Calculated properties

| formula | symmetry | system | measured | functional | calculated band gap [eV] |
|---|---|---|---|---|---|
| Ta2ZnBr6 | C2/m | - | - | HSE06+D3(BJ) | 0.00 |
| Mg2Ge | P-62m | - | Mg2Ge (antifluorite, Fm-3m): band gap = 0.54 eV (298 K) | MS-B86bl | 0.00 |
| D022 VAl3 | - | - | - | DFT-LDA | 0.00 |
| HfZr2Ag | #123 | (110) face, film thickness 11.1 Å | - | HSE12s | 0.00 |